binary-encounter-Bethe (BEB) theory on G0W0 levels//ωB97X-D3(BJ) run on gaseous BH2Et, name: ethylborane (remark: not checked against measurements) finished: total electron-impact ionization cross section at 100 eV = 8.48 Å², total electron-impact ionization cross section at 200 eV = 6.59 Å², total electron-impact ionization cross section at 500 eV = 3.80 Å², total electron-impact ionization cross section at 1000 eV = 2.29 Å²
binary-encounter-Bethe (BEB) theory on G0W0 levels//ωB97X-D3(BJ) run on gaseous GaO(OH), name: hydroxooxogallium (remark: not checked against measurements) finished: total electron-impact ionization cross section at 100 eV = 6.83 Å², total electron-impact ionization cross section at 200 eV = 5.97 Å², total electron-impact ionization cross section at 500 eV = 3.92 Å², total electron-impact ionization cross section at 1000 eV = 2.52 Å²
binary-encounter-Bethe (BEB) theory on G0W0 levels//ωB97X-D3(BJ) run on gaseous WCl5(NCO), name: pentachloro(isocyanato)tungsten (remark: not checked against measurements) finished: total electron-impact ionization cross section at 100 eV = 25.5 Å², total electron-impact ionization cross section at 200 eV = 20.1 Å², total electron-impact ionization cross section at 500 eV = 11.7 Å², total electron-impact ionization cross section at 1000 eV = 7.08 Å²
binary-encounter-Bethe (BEB) theory on G0W0 levels//ωB97X-D3(BJ) run on gaseous PdOCl, name: chlorooxopalladium (remark: not checked against measurements) finished: total electron-impact ionization cross section at 100 eV = 10.2 Å², total electron-impact ionization cross section at 200 eV = 8.46 Å², total electron-impact ionization cross section at 500 eV = 5.17 Å², total electron-impact ionization cross section at 1000 eV = 3.19 Å²
binary-encounter-Bethe (BEB) theory on G0W0 levels//ωB97X-D3(BJ) run on gaseous RuH2(PF3)4, name: dihydridotetrakis(trifluorophosphine)ruthenium (remark: not checked against measurements) finished: total electron-impact ionization cross section at 100 eV = 29.3 Å², total electron-impact ionization cross section at 200 eV = 26.2 Å², total electron-impact ionization cross section at 500 eV = 17.0 Å², total electron-impact ionization cross section at 1000 eV = 10.7 Å²
binary-encounter-Bethe (BEB) theory on G0W0 levels//ωB97X-D3(BJ) run on gaseous SnH3(OSiMe3), name: trihydrido(trimethylsiloxo)tin (remark: not checked against measurements) finished: total electron-impact ionization cross section at 100 eV = 18.9 Å², total electron-impact ionization cross section at 200 eV = 14.6 Å², total electron-impact ionization cross section at 500 eV = 8.40 Å², total electron-impact ionization cross section at 1000 eV = 5.05 Å²
binary-encounter-Bethe (BEB) theory on G0W0 levels//ωB97X-D3(BJ) run on gaseous WF6(SMe2), name: (dimethyl sulfide)hexafluorotungsten (remark: not checked against measurements) finished: total electron-impact ionization cross section at 100 eV = 20.3 Å², total electron-impact ionization cross section at 200 eV = 17.7 Å², total electron-impact ionization cross section at 500 eV = 11.3 Å², total electron-impact ionization cross section at 1000 eV = 7.06 Å²
binary-encounter-Bethe (BEB) theory on G0W0 levels//ωB97X-D3(BJ) run on gaseous AlH2F, name: fluorodihydridoaluminium (remark: not checked against measurements) finished: total electron-impact ionization cross section at 100 eV = 4.56 Å², total electron-impact ionization cross section at 200 eV = 3.71 Å², total electron-impact ionization cross section at 500 eV = 2.24 Å², total electron-impact ionization cross section at 1000 eV = 1.37 Å²
binary-encounter-Bethe (BEB) theory on G0W0 levels//ωB97X-D3(BJ) run on gaseous SiHClBrI, name: bromochloroiodosilane (remark: not checked against measurements) finished: total electron-impact ionization cross section at 100 eV = 14.9 Å², total electron-impact ionization cross section at 200 eV = 11.0 Å², total electron-impact ionization cross section at 500 eV = 6.12 Å², total electron-impact ionization cross section at 1000 eV = 3.62 Å²